First-principles data

Within r2SCAN-D4//ωB97X-D3(BJ), gaseous BH(OH) (name: hydrido(hydroxo)boron) (remark: not checked against measurements) is found to have a vertical ionization energy of 8.57 eV, an adiabatic ionization energy of 7.15 eV, an adiabatic electron affinity of -0.11 eV and an anion vertical detachment energy of 0.15 eV. gaseous SiFClBr (name: bromochlorofluorosilyl radical) was studied in r2SCAN-D4//ωB97X-D3(BJ) (remark: not checked against measurements), where its vertical ionization energy equals 9.36 eV, its vertical electron affinity equals 1.68 eV, its adiabatic electron affinity equals 2.67 eV and its anion vertical detachment energy equals 3.45 eV. gaseous ZrBr2 (name: zirconium dibromide) was studied in r2SCAN-D4//ωB97X-D3(BJ) (remark: not a one-electron transition, so may not be a spectrum's first strong band), where its vertical ionization energy equals 7.49 eV. gaseous TiH2 (name: titanium dihydride) was studied in CCSD(T)//ωB97X-D3(BJ) (remark: not checked against measurements), where its vertical ionization energy equals 7.68 eV, its adiabatic ionization energy (the cation is rearranged) equals 7.11 eV and its vertical electron affinity equals 0.55 eV. gaseous NH2Cl (name: chloroamine) was studied in r2SCAN-D4//ωB97X-D3(BJ) (remark: this method's mean absolute error is over its lab check's limit), where its vertical ionization energy equals 10.13 eV. Within B2GP-PLYP-D3(BJ)//ωB97X-D3(BJ), gaseous B(NH2)3 (name: triaminoborane) is found to have a vertical ionization energy of 9.08 eV. gaseous BCl2(acac) (name: (acetylacetonato)dichloroborane) was studied in PBE0-D3(BJ)//ωB97X-D3(BJ) (remark: not checked against measurements), where its vertical ionization energy equals 9.54 eV, its adiabatic ionization energy equals 9.05 eV, its vertical electron affinity equals 1.02 eV, its adiabatic electron affinity equals 1.42 eV and its anion vertical detachment energy equals 1.77 eV. gaseous c-C4HF7 (name: heptafluorocyclobutane) was studied in PBE0-D3(BJ)//ωB97X-D3(BJ), where its vertical ionization energy equals 11.70 eV. gaseous Mo(CO)(CNMe) (name: carbonyl(methyl isocyanide)molybdenum) was studied in CCSD(T)//ωB97X-D3(BJ) (remark: a ground state's spin is unsure), where its vertical ionization energy equals 6.56 eV. Within ωB97M-V//ωB97X-D3(BJ), gaseous SeEt2 (name: diethylselenium) is found to have a vertical ionization energy of 8.08 eV. Within ωB97M-V//ωB97X-D3(BJ), gaseous InMe2(acac) (name: (acetylacetonato)dimethylindium) (remark: not checked against measurements) is found to have a vertical ionization energy of 8.40 eV, an adiabatic ionization energy of 7.88 eV, an adiabatic electron affinity of 0.18 eV and an anion vertical detachment energy of 0.58 eV. Within r2SCAN-D4//ωB97X-D3(BJ), gaseous GeF2Cl (name: chlorodifluorogermyl radical) (remark: not checked against measurements) is found to have a vertical ionization energy of 10.68 eV, an adiabatic ionization energy of 9.51 eV, a vertical electron affinity of 2.78 eV, an adiabatic electron affinity of 3.66 eV and an anion vertical detachment energy of 4.25 eV. gaseous SeH(OEt) (name: ethoxohydridoselenium) was studied in B2GP-PLYP-D3(BJ)//ωB97X-D3(BJ) (remark: not checked against measurements), where its vertical ionization energy equals 9.05 eV, its adiabatic electron affinity equals 0.55 eV and its anion vertical detachment energy equals 2.37 eV. gaseous pyrrole was studied in r2SCAN-D4//ωB97X-D3(BJ) (remark: this method's mean absolute error is over its lab check's limit), where its vertical ionization energy equals 8.19 eV. Within r2SCAN-D4//ωB97X-D3(BJ), gaseous TeF (name: tellurium monofluoride) (remark: not checked against measurements) is found to have a vertical ionization energy of 9.13 eV, an adiabatic ionization energy of 9.10 eV, a vertical electron affinity of 1.96 eV and an anion vertical detachment energy of 2.11 eV. gaseous P(vinyl)2 (name: divinylphosphorus) was studied in r2SCAN-D4//ωB97X-D3(BJ) (remark: not checked against measurements), where its vertical ionization energy equals 7.62 eV, its adiabatic ionization energy equals 7.59 eV, its vertical electron affinity equals 1.18 eV, its adiabatic electron affinity equals 1.32 eV and its anion vertical detachment energy equals 1.34 eV. Within CCSD(T)//ωB97X-D3(BJ), gaseous HfMeF (name: fluoro(methyl)hafnium) (remark: not checked against measurements; the spin-orbit correction may lower a closed shell slightly too much) is found to have a vertical ionization energy of 7.31 eV, an adiabatic ionization energy of 7.13 eV, a vertical electron affinity of 0.43 eV and an adiabatic electron affinity of 0.53 eV. Within PBE0-D3(BJ)//ωB97X-D3(BJ), gaseous YCl3(SMe2) (name: trichloro(dimethyl sulfide)yttrium) (remark: not checked against measurements) is found to have a vertical ionization energy of 10.19 eV, an adiabatic ionization energy of 9.13 eV and an adiabatic electron affinity (the anion is in loosely held pieces) of 1.22 eV. gaseous P(OMe) (name: methoxophosphorus) was studied in B2GP-PLYP-D3(BJ)//ωB97X-D3(BJ) (remark: not checked against measurements), where its vertical ionization energy equals 8.19 eV, its adiabatic ionization energy equals 7.87 eV, its vertical electron affinity equals 0.45 eV, its adiabatic electron affinity equals 0.57 eV and its anion vertical detachment energy equals 0.66 eV. gaseous SnMeBr (name: bromo(methyl)tin) was studied in B2GP-PLYP-D3(BJ)//ωB97X-D3(BJ) (remark: not checked against measurements), where its vertical ionization energy equals 8.67 eV, its adiabatic ionization energy equals 8.41 eV, its vertical electron affinity equals 1.05 eV, its adiabatic electron affinity equals 1.23 eV and its anion vertical detachment energy equals 1.30 eV. gaseous Si(iBu)Cl2 (name: dichloro(isobutyl)silicon) was studied in B2GP-PLYP-D3(BJ)//ωB97X-D3(BJ) (remark: not checked against measurements), where its vertical ionization energy equals 8.10 eV, its adiabatic ionization energy equals 6.92 eV, its vertical electron affinity equals 1.22 eV and its anion vertical detachment energy equals 2.86 eV. Within PBE0-D3(BJ)//ωB97X-D3(BJ), gaseous CHBr3 (name: tribromomethane) is found to have a vertical ionization energy of 10.02 eV. Within ωB97M-V//ωB97X-D3(BJ), gaseous Sn(tBu)(NMe2)2 (name: (tert-butyl)bis(dimethylamido)tin) (remark: not checked against measurements) is found to have a vertical ionization energy of 6.60 eV, an adiabatic ionization energy of 5.95 eV, a vertical electron affinity of 1.38 eV, an adiabatic electron affinity of 2.05 eV and an anion vertical detachment energy of 2.38 eV. Within PBE0-D3(BJ)//ωB97X-D3(BJ), gaseous SiCpMe3 (name: (cyclopentadienyl)trimethylsilane) (remark: not checked against measurements) is found to have a vertical ionization energy of 8.02 eV and an adiabatic ionization energy of 7.63 eV.